Calculations on a Sb atom occupying a Si lattice site (Sb(Si)) (next to 3 Co, 5 Hf and 1 Si) in monoclinic Co1 Hf3 Si3 (C2/m) (Sb doping level: 5.56%) with GGA-PBEsol (remark: doubtful: the average over energy may be far from the value at the Fermi level itself, and can even change the other way) yield an average DOS within approximately ±0.4 eV of the Fermi level of 0.525 states/eV per atom.